{"formula": "As2GeKRb", "sg": "Ima2", "xc": "PET-MAD-S 1.6 (machine-learned potential)", "shear modulus (Hill average) [GPa]": 10.04, "Young's modulus (Hill average) [GPa]": 25.95, "highest zone-centre vibration of the computed cell [cm⁻¹]": 270.9, "energy of mixing from Rb2GeAs2 and K2GeAs2 in the Ibam structure [meV/atom]": 3.002, "Poisson's ratio (Hill average)": 0.293, "longitudinal speed of sound in a polycrystal [km/s]": 3.110}
{"formula": "BaAgIBr2", "sg": "C2/m", "xc": "PET-OMat-S (machine-learned potential)", "shear modulus (Hill average) [GPa]": 6.96, "Young's modulus (Hill average) [GPa]": 18.70, "highest zone-centre vibration of the computed cell [cm⁻¹]": 134.4, "energy of mixing from BaAgI3 and BaAgBr3 in the C2/m structure [meV/atom]": 11.10, "Poisson's ratio (Hill average)": 0.344, "longitudinal speed of sound in a polycrystal [km/s]": 2.507}
{"formula": "CdHgSeTe3Zn2", "sg": "Cm", "xc": "PBEsol", "shear modulus (Hill average) [GPa]": 18.42, "Young's modulus (Hill average) [GPa]": 48.97, "highest zone-centre vibration of the computed cell [cm⁻¹]": 185.4, "energy of mixing from CdHg3SeTe3 and CdZn3SeTe3 in the R3m structure [meV/atom]": 4.229, "Poisson's ratio (Hill average)": 0.329, "longitudinal speed of sound in a polycrystal [km/s]": 3.369}
{"formula": "Br3Cs4Cu", "sg": "Cmmm", "xc": "PET-MAD-S 1.6+D3(BJ) (machine-learned potential)", "shear modulus (Hill average) [GPa]": 5.21, "Young's modulus (Hill average) [GPa]": 13.44, "highest zone-centre vibration of the computed cell [cm⁻¹]": 80.15, "Poisson's ratio (Hill average)": 0.289, "longitudinal speed of sound in a polycrystal [km/s]": 2.192, "transverse speed of sound in a polycrystal [km/s]": 1.195}
{"formula": "AgBSe2", "sg": "I-42d", "xc": "SevenNet-l3i5 (machine-learned potential)", "remark": "doubtful: the cell is unstable against strain in DFT", "shear modulus (Hill average) [GPa]": 19.30, "Young's modulus (Hill average) [GPa]": 52.62, "elastic constant C11 [GPa]": 97.61, "elastic constant C12 [GPa]": 60.32, "elastic constant C13 [GPa]": 51.49, "elastic constant C33 [GPa]": 69.98}
{"formula": "C4Ti3W", "sg": "Pmm2", "xc": "MACE-MPA-0 (machine-learned potential)", "shear modulus (Hill average) [GPa]": 85.23, "Young's modulus (Hill average) [GPa]": 232.3, "Poisson's ratio (Hill average)": 0.363, "longitudinal speed of sound in a polycrystal [km/s]": 7.357, "transverse speed of sound in a polycrystal [km/s]": 3.414, "elastic Debye temperature [K]": 520.1}
{"formula": "PbS2Zn", "sg": "R-3m", "xc": "LDA", "shear modulus (Hill average) [GPa]": 28.87, "Young's modulus (Hill average) [GPa]": 77.60, "elastic constant C11 [GPa]": 111.9, "elastic constant C12 [GPa]": 68.94, "elastic constant C13 [GPa]": 63.68, "elastic constant C33 [GPa]": 130.3}
{"formula": "Be3Cd3SeTe5", "sg": "P3m1", "xc": "PET-MAD-S 1.6 (machine-learned potential)", "shear modulus (Hill average) [GPa]": 18.49, "Young's modulus (Hill average) [GPa]": 48.86, "elastic constant C11 [GPa]": 63.89, "elastic constant C12 [GPa]": 33.91, "elastic constant C13 [GPa]": 28.48, "elastic constant C33 [GPa]": 107.6}
{"formula": "ordered Sr2Ge0.5Sn0.5", "sg": "R-3m", "xc": "PET-OMAD-S (machine-learned potential)", "shear modulus (Hill average) [GPa]": 14.36, "Young's modulus (Hill average) [GPa]": 36.43, "elastic constant C11 [GPa]": 43.66, "elastic constant C12 [GPa]": 16.35, "elastic constant C13 [GPa]": 18.07, "elastic constant C33 [GPa]": 43.31}
{"formula": "Co3GeY2", "sg": "R-3m", "xc": "PET-OMat-S (machine-learned potential)", "shear modulus (Hill average) [GPa]": 44.11, "Young's modulus (Hill average) [GPa]": 117.8, "elastic constant C11 [GPa]": 192.9, "elastic constant C12 [GPa]": 69.16, "elastic constant C13 [GPa]": 86.74, "elastic constant C33 [GPa]": 198.8}
{"formula": "Mg7BeSe8", "sg": "P3m1", "xc": "PET-OMat-S+D3(BJ) (machine-learned potential)", "shear modulus (Hill average) [GPa]": 16.07, "Young's modulus (Hill average) [GPa]": 43.72, "highest zone-centre vibration of the computed cell [cm⁻¹]": 461.4, "energy of mixing from MgSe and BeSe in the P63mc structure [meV/atom]": 24.55, "Poisson's ratio (Hill average)": 0.360, "longitudinal speed of sound in a polycrystal [km/s]": 4.632}
{"formula": "ordered Mg0.8Hg0.2O", "sg": "I4/m", "xc": "PBEsol", "shear modulus (Hill average) [GPa]": 80.32, "Young's modulus (Hill average) [GPa]": 204.2, "elastic constant C11 [GPa]": 229.0, "elastic constant C12 [GPa]": 94.13, "elastic constant C13 [GPa]": 112.1}
{"formula": "Sb4Si3", "sg": "Fd-3m", "xc": "PET-MAD-S 1.6 (machine-learned potential)", "shear modulus (Hill average) [GPa]": 13.38, "Young's modulus (Hill average) [GPa]": 37.32, "elastic constant C11 [GPa]": 65.82, "elastic constant C12 [GPa]": 55.46, "elastic constant C44 [GPa]": 24.74, "Poisson's ratio (Hill average)": 0.394}
{"formula": "Cl6CsV", "sg": "R-3", "xc": "PET-OMAD-S (machine-learned potential)", "shear modulus (Hill average) [GPa]": 5.48, "Young's modulus (Hill average) [GPa]": 14.00, "elastic constant C11 [GPa]": 18.22, "elastic constant C12 [GPa]": 5.94, "elastic constant C13 [GPa]": 4.83, "elastic constant C33 [GPa]": 27.85}
{"formula": "O4Sc4Ti", "sg": "I4/m", "xc": "MACE-MPA-0 (machine-learned potential)", "shear modulus (Hill average) [GPa]": 82.04, "Young's modulus (Hill average) [GPa]": 208.9, "elastic constant C11 [GPa]": 244.7, "elastic constant C12 [GPa]": 111.9, "elastic constant C13 [GPa]": 99.94, "elastic constant C33 [GPa]": 268.7}
{"formula": "Fr2I6Mn", "sg": "Fm-3m", "xc": "PBEsol", "shear modulus (Hill average) [GPa]": 4.98, "Young's modulus (Hill average) [GPa]": 12.77, "elastic constant C11 [GPa]": 13.30, "elastic constant C12 [GPa]": 8.03, "elastic constant C44 [GPa]": 7.61, "highest zone-centre vibration of the computed cell [cm⁻¹]": 207.9}